Relaxed structures from a DFT study of interstitial Cr in Zn4SeS3 (P-43m)

They can include metastable forms and reference structures, such as a clean host or a free molecule. Learned potentials proposed many of the starting structures, and made any amorphous part.

A periodic cell (CrS18Se6Zn24, charge +4, net moment 2 μB), relaxed in DD-RSH-CAM with forces of up to 0.13 eV/Å left:
49
Lattice="-5.4591 -5.4591 5.4591 -5.4591 5.4591 5.4591 -5.4591 0 -10.9182" pbc="T T T"
Zn -6.943 1.406 -6.886
Se -5.436 0.089 -5.527
S -8.238 2.728 -5.5
S -8.102 -2.806 -5.355
Se -10.918 -0.035 -5.426
Zn -9.838 -4.036 -4.066
Zn -6.878 -1.093 -4.061
Zn -9.535 1.406 -4.119
S -2.71 0.015 -2.776
S -10.912 2.751 -2.797
S -11.024 -2.657 -2.699
S -8.253 0.084 -2.683
S -5.45 2.722 -2.709
Zn -12.352 1.383 -1.679
Zn -9.396 -1.545 -1.572
Zn -6.82 1.406 -1.391
Zn -3.78 -1.161 -1.167
Zn -9.741 3.812 -1.178
Zn -6.895 -4.039 -1.12
Se -5.496 -0.025 -0.01
Se -10.964 0.061 0.03
S -8.12 2.761 -0.006
S -8.276 -2.67 0.058
Zn -9.538 -4.065 1.448
Zn -12.328 -1.64 1.38
Zn -6.856 -1.402 1.415
Zn -1.423 -1.393 1.356
Cr -12.31 1.378 1.363
Zn -9.251 1.389 1.418
Zn -4.089 1.429 1.357
Zn -6.803 4.074 1.444
S -13.583 0.126 2.623
S -11.05 2.648 2.617
S -5.477 -2.77 2.689
S -2.717 0.017 2.662
S -5.458 2.708 2.723
S -8.144 -0.024 2.774
Zn -4.313 -1.152 3.757
Zn -6.885 -4.024 4.041
Zn -4.096 4.055 4.018
Zn -9.512 -1.396 4.053
Zn -6.809 1.399 4.069
S -8.226 -2.743 5.42
Se -5.508 5.435 5.391
Se -10.898 -0.028 5.462
S -8.165 2.681 5.453
Zn -6.95 -1.401 6.789
Zn -9.536 1.408 6.823
S -8.25 -0.027 8.137

A periodic cell (CrS18Se6Zn24, charge -4, net moment 4 μB), relaxed in DD-RSH-CAM with forces of up to 0.11 eV/Å left:
49
Lattice="-5.4591 -5.4591 5.4591 -5.4591 5.4591 5.4591 -5.4591 0 -10.9182" pbc="T T T"
Zn -6.834 1.423 -6.897
S -8.876 -3.415 -6.386
Se -5.243 0.231 -5.52
S -8.256 2.641 -5.549
Se -10.915 -0.008 -5.399
Zn -6.592 -1.467 -4.328
Zn -9.454 -3.994 -4.196
Zn -9.499 1.424 -3.977
Zn -12.326 3.997 -3.898
S -8.006 0.105 -2.851
S -11.024 -2.777 -2.838
S -2.712 0.042 -2.659
Zn -8.612 -2.18 -2.567
S -10.943 2.667 -2.645
Zn -6.882 1.451 -1.403
Zn -9.524 4.013 -1.372
Zn -3.903 -1.335 -1.168
Zn -7.187 -3.728 -1.021
Zn -12.084 2.227 -0.602
Se -10.923 0.033 -0.084
Se -5.483 0.058 0.043
S -8.168 2.719 0.043
S -8.537 -2.306 0.235
Zn -12.252 -1.505 1.203
Zn -7.007 -1.226 1.441
Zn -9.504 1.339 1.384
Zn -6.905 4.069 1.45
Zn -9.459 -3.928 1.538
Zn -4.081 1.436 1.453
Cr -12.273 1.505 2.003
S -13.797 -0.373 2.467
S -5.675 -2.631 2.619
S -10.943 -2.667 2.793
S -2.776 0.005 2.765
S -5.538 2.71 2.776
S -10.495 2.928 2.768
S -8.221 0.096 2.906
Zn -4.181 -1.387 4.015
Zn -6.809 -4.034 4.08
Zn -9.651 -1.285 4.13
Zn -6.881 1.45 4.222
S -8.304 -2.764 5.377
Se -11.051 0.106 5.549
Se -5.605 5.344 5.499
S -8.222 2.67 5.684
Zn -6.933 -1.506 6.788
Zn -9.573 1.322 7.109
S -8.199 -0.206 8.102
Zn -9.543 -1.367 9.515

A periodic cell (CrS18Se6Zn24, charge +6), relaxed in DD-RSH-CAM:
49
Lattice="-5.4591 -5.4591 5.4591 -5.4591 5.4591 5.4591 -5.4591 0 -10.9182" pbc="T T T"
Zn -6.928 1.446 -6.89
Se -5.429 0.105 -5.531
S -8.219 2.725 -5.467
Se -10.878 -0.039 -5.401
S -8.083 -2.812 -5.345
Zn -9.82 -4.019 -4.074
Zn -6.859 -1.073 -4.052
Zn -9.532 1.439 -4.071
S -2.735 -0.015 -2.774
S -10.913 2.778 -2.774
S -11.001 -2.618 -2.717
S -8.234 0.1 -2.668
S -5.458 2.704 -2.708
Zn -12.317 1.383 -1.637
Zn -9.411 -1.489 -1.53
Zn -14.967 -1.391 -1.359
Zn -6.828 1.429 -1.36
Zn -3.855 -1.211 -1.211
Zn -9.698 3.862 -1.19
Zn -6.9 -4.028 -1.105
Se -5.496 -0.015 0.014
Se -0.072 -0.02 -0.042
S -8.119 2.78 0.025
S -8.243 -2.625 0.073
Se -10.963 0.083 0.077
Zn -9.518 -4.037 1.434
Zn -12.313 -1.618 1.402
Zn -1.456 -1.415 1.361
Cr -12.312 1.404 1.392
Zn -9.265 1.398 1.442
Zn -4.059 1.421 1.415
Zn -6.81 -1.411 1.486
Zn -6.791 4.041 1.505
S -13.575 0.156 2.635
S -11.05 2.649 2.638
S -2.705 0.006 2.693
S -5.445 -2.783 2.75
S -8.139 -0.033 2.797
S -5.429 2.688 2.787
Zn -4.216 -1.222 3.855
Zn -6.911 -4.051 4.023
Zn -9.562 -1.407 4.023
Zn -6.859 1.39 4.102
S -8.243 -2.757 5.412
Se -10.903 -0.035 5.484
S -8.207 2.667 5.466
Zn -6.994 -1.406 6.78
Zn -9.535 1.377 6.88
S -8.23 -0.038 8.171

A periodic cell (CrS18Se6Zn24, charge +6), relaxed in DD-RSH-CAM with forces of up to 0.13 eV/Å left:
49
Lattice="-5.4591 -5.4591 5.4591 -5.4591 5.4591 5.4591 -5.4591 0 -10.9182" pbc="T T T"
S -8.14 0.032 -8.224
Zn -6.902 1.454 -6.884
Se -5.407 0.105 -5.554
S -8.208 2.74 -5.481
S -8.082 -2.789 -5.364
Se -10.863 -0.028 -5.397
Zn -9.8 -4.025 -4.061
Zn -6.836 -1.078 -4.084
Zn -9.483 1.45 -4.059
S -11 -2.587 -2.764
S -2.726 -0.01 -2.773
S -10.888 2.792 -2.799
S -8.225 0.065 -2.687
S -5.46 2.673 -2.662
Zn -9.386 -1.529 -1.552
Zn -12.294 1.407 -1.649
Zn -14.978 -1.387 -1.388
Zn -6.871 1.385 -1.356
Zn -3.825 -1.227 -1.218
Zn -9.676 3.841 -1.188
Zn -6.904 -4.052 -1.092
Se -5.461 -0.062 0.044
S -8.12 2.738 0.042
S -8.269 -2.657 0.076
Se -10.962 0.045 0.066
Zn -9.549 -4.062 1.448
Zn -12.323 -1.634 1.439
Zn -1.421 -1.37 1.373
Cr -12.299 1.402 1.385
Zn -9.284 1.387 1.446
Zn -4.063 1.399 1.411
Zn -6.921 -1.415 1.477
Zn -6.799 4.032 1.483
S -13.588 0.144 2.643
S -5.436 -2.743 2.728
S -11.04 2.661 2.652
S -8.178 -0.04 2.817
S -5.418 2.663 2.807
Zn -4.169 -1.221 3.849
Zn -6.965 -4.018 4.014
Zn -9.586 -1.402 4.085
Zn -6.922 1.433 4.058
Se -5.502 -5.417 5.365
S -8.249 -2.744 5.425
Se -10.924 -0.039 5.515
S -8.172 2.697 5.501
Zn -7.052 -1.394 6.818
Zn -9.539 1.379 6.843
S -8.235 0.009 8.181

A periodic cell (CrS18Se6Zn24, charge -3, net moment 5 μB), relaxed in DD-RSH-CAM:
49
Lattice="-5.4591 -5.4591 5.4591 -5.4591 5.4591 5.4591 -5.4591 0 -10.9182" pbc="T T T"
Zn -6.78 1.104 -6.963
S -8.472 2.078 -5.797
Se -5.347 -0.25 -5.61
S -8.258 -2.684 -5.496
Zn -4.035 1.23 -4.234
Zn -9.776 -3.903 -4.138
Zn -6.871 -1.335 -4.14
Zn -9.654 1.258 -3.979
Zn -7.498 3.134 -3.936
S -5.404 -2.614 -2.77
S -2.66 0.012 -2.777
S -11.057 2.737 -2.826
S -11.178 -2.641 -2.714
S -8.248 -0.144 -2.719
S -8.676 -4.814 -2.323
Zn -8.957 3.738 -2.077
Zn -6.998 1.556 -1.595
Zn -6.771 -3.901 -1.387
Zn -9.552 -1.578 -1.405
Zn -4.057 -1.268 -1.427
Zn -12.354 1.404 -1.434
Zn -14.015 -0.927 -0.383
Se -10.659 0.188 -0.152
Se -5.547 0.098 -0.105
S -8.086 2.855 0.026
S -8.141 -2.674 0.091
Zn -6.863 -1.266 1.397
Zn -4.189 1.441 1.403
Zn -9.41 1.548 1.364
Cr -12.49 0.229 1.513
Zn -6.721 4.034 1.455
S -10.794 -2.835 2.54
S -2.803 -0.09 2.543
S -5.499 -2.67 2.689
S -8.203 0.073 2.728
S -5.387 2.794 2.809
Zn -9.598 -1.39 3.905
Zn -6.891 -4.001 4.036
Zn -4.098 -1.318 4.036
Zn -6.797 1.456 4.011
S -8.322 -2.724 5.389
Se -10.907 0.022 5.399
S -8.262 2.721 5.355
Se -5.642 -0.111 5.471
Zn -6.898 4.031 6.699
Zn -9.551 1.434 6.838
Zn -7.148 -1.364 6.88
S -8.336 0.047 8.244
Se -10.958 0.003 10.817

A periodic cell (CrS18Se6Zn24, charge +6, net moment 4 μB), relaxed in DD-RSH-CAM:
49
Lattice="-5.4591 -5.4591 5.4591 -5.4591 5.4591 5.4591 -5.4591 0 -10.9182" pbc="T T T"
S -8.162 -0.007 -8.132
Zn -9.486 -1.438 -6.843
Zn -6.913 1.454 -6.811
S -8.18 -2.916 -5.452
Se -5.525 -0.037 -5.484
Se -10.87 -0.004 -5.436
S -8.172 2.967 -5.45
Zn -4.017 1.316 -4.082
Zn -9.428 1.469 -4.094
Zn -6.843 -1.483 -4.04
Zn -9.768 -3.852 -3.876
S -10.813 2.866 -2.885
S -8.219 -0.043 -2.79
S -2.668 0 -2.711
S -11.048 -2.599 -2.602
S -5.331 2.52 -2.556
S -13.666 0.034 -2.527
Zn -12.076 1.608 -1.587
Zn -6.924 -4.017 -1.465
Zn -3.972 -1.471 -1.399
Zn -9.544 -1.343 -1.387
Zn -6.996 1.332 -1.39
Zn -9.496 4.147 -1.448
S -8.239 2.748 -0.071
S -8.256 -2.756 -0.048
Se -16.277 0.041 -0.036
Cr -13.641 0.026 0.005
Se -11.023 0.022 0.035
Se -5.387 -0.043 -0.018
Zn -7.022 -1.463 1.407
Zn -1.431 -1.329 1.362
Zn -3.964 1.361 1.383
Zn -9.542 1.451 1.418
Zn -6.996 3.993 1.415
Zn -12.046 -1.604 1.636
S -13.626 0.025 2.527
S -5.55 2.608 2.564
S -5.458 -2.621 2.668
S -8.227 -0.001 2.703
S -10.887 2.72 2.779
Zn -4.31 3.881 3.874
Zn -6.818 -3.973 4.015
Zn -9.436 -1.444 4.096
Zn -6.881 1.352 4.068
Se -10.863 0.062 5.411
S -8.116 -2.726 5.499
S -8.149 2.683 5.489
Zn -6.893 -1.323 6.887
Zn -9.499 1.445 6.958

A periodic cell (CrS18Se6Zn24, net moment 4 μB), relaxed in HSE06:
49
Lattice="-5.4591 -5.4591 5.4591 -5.4591 5.4591 5.4591 -5.4591 0 -10.9182" pbc="T T T"
Zn -6.833 1.368 -6.89
S -8.385 -2.939 -5.867
S -8.166 2.735 -5.521
Se -5.592 -0.092 -5.439
Zn -7.233 -1.769 -4.33
Zn -9.529 1.455 -4.159
Zn -9.487 -4.045 -4.12
Zn -4.159 1.312 -4.087
Zn -12.277 4.083 -4.054
S -10.914 -2.753 -2.786
S -10.897 2.745 -2.77
S -2.733 0.025 -2.728
S -8.385 0.305 -2.508
Cr -6.743 -1.29 -2.055
Zn -12.27 1.3 -1.582
Zn -9.616 -1.386 -1.434
Zn -9.57 4.094 -1.386
Zn -3.873 -1.41 -1.31
Zn -6.871 1.608 -1.338
S -8.261 -2.775 -0.057
Se -10.974 0.017 0.007
Se -5.473 0.007 -0.034
S -8.212 2.83 0.065
Zn -6.918 -1.445 1.324
Zn -9.475 1.365 1.336
Zn -12.358 -1.4 1.383
Zn -4.044 1.453 1.368
Zn -6.85 4.078 1.465
S -5.501 -2.759 2.593
S -10.921 -2.705 2.688
S -13.681 -0.009 2.702
S -8.156 -0.032 2.685
S -2.736 0.027 2.656
S -5.459 2.707 2.728
S -10.616 2.517 2.984
Zn -4.139 -1.375 3.86
Zn -6.829 -4.052 4.014
Zn -9.516 -1.385 4.007
Zn -12.327 1.31 4.044
Zn -6.843 1.356 4.045
S -8.192 -2.743 5.38
Se -5.422 -0.045 5.415
Se -5.466 5.446 5.411
Se -10.924 -0.067 5.463
S -8.089 2.686 5.519
Zn -6.845 -1.463 6.774
Zn -9.509 1.356 6.801
S -8.182 -0.091 8.078
Zn -9.511 -1.398 9.485

A periodic cell (CrS18Se6Zn24, charge +1, net moment 5 μB), relaxed in HSE06 with forces of up to 0.15 eV/Å left:
49
Lattice="-5.4591 -5.4591 5.4591 -5.4591 5.4591 5.4591 -5.4591 0 -10.9182" pbc="T T T"
Zn -6.874 1.263 -6.89
S -8.194 -2.717 -5.481
Se -5.445 -0.016 -5.46
S -8.238 2.675 -5.449
Zn -9.452 -4.127 -4.139
Zn -6.853 -1.407 -4.073
Zn -9.578 1.331 -4.011
S -10.885 -2.783 -2.795
S -2.741 -0.021 -2.784
S -10.922 2.738 -2.756
S -5.463 2.71 -2.753
S -5.465 -2.72 -2.734
S -8.177 -0.008 -2.742
Zn -6.855 -4.062 -1.42
Cr -12.333 -1.409 -1.432
Zn -9.445 -1.415 -1.409
Zn -4.058 -1.383 -1.42
Zn -6.854 1.393 -1.411
Zn -12.323 1.471 -1.421
Zn -9.524 4.057 -1.419
S -8.18 -2.747 -0.013
Se -5.478 -0.016 -0.02
Se -0.03 0.01 -0.026
Se -10.865 0.054 0.03
S -8.191 2.732 -0.036
Zn -9.515 -4.058 1.382
Zn -12.312 -1.41 1.447
Zn -6.873 -1.394 1.382
Zn -4.077 1.389 1.36
Zn -6.866 4.061 1.358
Zn -9.452 1.483 1.456
S -5.482 -2.726 2.713
S -13.645 -0.01 2.718
S -8.202 -0.011 2.717
S -2.759 -0.029 2.678
S -5.489 2.704 2.678
Zn -6.89 -4.077 3.999
Zn -9.536 -1.41 4.028
Zn -4.073 -1.414 4.023
Zn -6.876 1.39 4.027
Zn -4.194 4.045 4.018
S -8.213 -2.755 5.41
Se -10.92 -0.011 5.424
Se -5.457 0.004 5.413
S -8.19 2.73 5.418
Zn -6.875 -1.42 6.709
Zn -9.591 1.471 6.774
Zn -6.871 4.047 6.822
S -8.239 0.037 8.118

A periodic cell (CrS18Se6Zn24, net moment 4 μB), relaxed in DD-RSH-CAM with forces of up to 0.17 eV/Å left:
49
Lattice="-5.4591 -5.4591 5.4591 -5.4591 5.4591 5.4591 -5.4591 0 -10.9182" pbc="T T T"
Zn -6.815 -1.367 -9.506
Zn -6.83 1.369 -6.891
S -8.388 -2.939 -5.9
Se -10.874 -0.047 -5.499
S -8.168 2.734 -5.532
Se -5.6 -0.105 -5.427
Zn -7.22 -1.752 -4.347
Zn -9.535 1.465 -4.163
Zn -9.464 -4.026 -4.121
Zn -4.155 1.318 -4.098
S -10.922 -2.76 -2.794
S -10.899 2.748 -2.768
S -2.741 0.037 -2.728
S -8.381 0.319 -2.514
Cr -6.747 -1.298 -2.016
Zn -12.27 1.291 -1.591
Zn -9.628 -1.383 -1.449
Zn -9.57 4.086 -1.387
Zn -3.855 -1.408 -1.295
Zn -6.872 1.625 -1.329
S -8.257 -2.773 -0.074
Se -10.982 0.009 0.009
Se -5.469 0.017 -0.032
S -8.218 2.842 0.08
Zn -6.917 -1.443 1.325
Zn -9.476 1.355 1.332
Zn -12.363 -1.413 1.384
Zn -4.047 1.455 1.37
Zn -6.851 4.08 1.479
S -5.511 -2.765 2.585
S -10.912 -2.707 2.685
S -13.69 -0.025 2.699
S -8.154 -0.033 2.683
S -2.736 0.038 2.658
S -5.463 2.701 2.739
S -10.597 2.515 2.989
Zn -4.147 -1.373 3.848
Zn -6.824 -4.057 4.02
Zn -9.516 -1.384 4.008
Zn -12.326 1.293 4.03
Zn -6.849 1.351 4.051
S -8.196 -2.75 5.375
Se -10.931 -0.072 5.465
S -8.079 2.68 5.536
Zn -6.846 -1.465 6.765
Zn -9.511 1.35 6.806
S -8.184 -0.102 8.075
Zn -9.519 -1.394 9.489
Se -10.913 -0.002 10.89

A periodic cell (CrS18Se6Zn24, charge +1, net moment 5 μB), relaxed in DD-RSH-CAM:
49
Lattice="-5.4591 -5.4591 5.4591 -5.4591 5.4591 5.4591 -5.4591 0 -10.9182" pbc="T T T"
Zn -6.921 -1.451 -9.445
Cr -9.507 -4.032 -6.867
Zn -6.837 1.422 -6.855
Zn -9.507 4.003 -6.867
Se -5.446 0.027 -5.469
S -8.164 2.743 -5.461
S -8.13 -2.653 -5.428
Zn -9.49 1.421 -4.065
Zn -9.495 -4.045 -3.989
Zn -6.788 -1.31 -3.987
S -2.733 0.013 -2.758
S -10.901 -2.71 -2.726
S -5.445 -2.712 -2.721
S -8.185 0.04 -2.718
S -10.874 2.765 -2.738
Zn -6.849 -4.034 -1.403
Zn -9.502 -1.374 -1.405
Zn -4.062 -1.364 -1.415
Zn -12.176 1.422 -1.398
Zn -6.85 1.436 -1.394
Zn -9.494 4.091 -1.383
S -8.194 -2.721 -0.019
Se -10.887 0.004 0.017
Se -5.449 0.025 -0.015
Se -0.051 -0.033 0.044
S -8.188 2.747 0.001
Zn -6.928 -1.314 1.325
Zn -9.522 -4.031 1.388
Zn -12.308 -1.382 1.403
Zn -9.509 1.433 1.404
Zn -4.064 1.43 1.369
Zn -6.863 4.071 1.391
S -10.917 -2.713 2.716
S -5.488 -2.654 2.67
S -13.628 0.014 2.736
S -8.189 0.032 2.733
S -2.714 0.059 2.705
S -5.454 2.746 2.71
Zn -6.933 -4.042 4.032
Zn -9.53 -1.375 4.031
Zn -4.052 -1.244 4.049
Zn -6.852 1.426 4.035
S -8.194 -2.7 5.432
Se -10.935 -0.002 5.442
S -8.171 2.771 5.427
Se -5.465 0.054 5.465
Zn -9.515 1.421 6.72
Zn -6.795 -1.448 6.791
S -8.131 -0.014 8.132
